First-principles data

[HSE] MgGa2GeN4 [I-42m]: calculated band gap = 3.5 eV
[HSE06 with spin-orbit coupling] SnTe [Pnma, no. 62]: calculated band gap = 0.4 eV [experiment: SnTe (Fm-3m): band gap 0.18 eV]
[r2SCAN+U] Tl2Mn3F8 [C2/m]: calculated band gap = 3.1 eV
[HSE] CaSb₄O₉ [P2/c, no. 13]: calculated band gap = 3.5 eV
[HSE] cubic BaZrO₃ [Pm3̄m, no. 221]: calculated band gap = 4.7 eV [experiment: band gap 5.3 eV (cubic perovskite)]
[DD-RSH-CAM with spin-orbit coupling] monoclinic Ga₂Se₃: calculated band gap = 2.5 eV [experiment: band gap 2.04 eV (β, 77 K, indirect, electroabsorption)]
[HSE] AgHgS [C2/m, no. 12]: calculated band gap = 1.9 eV
[r2SCAN+U] MgTi2O4 [P41]: calculated band gap = 1.3 eV
[HSE] Ca₂BiH [P4/nmm, no. 129]: calculated band gap = 0.8 eV
[HSE] MgCdTe₂ [R3m, no. 160]: calculated band gap = 2.2 eV
[HSE] TlAc₃O₆ [Cmc2₁, no. 36]: calculated band gap = 2.9 eV
[r²SCAN] Ca4Nb2O9 [P-3c1]: calculated band gap = 4.4 eV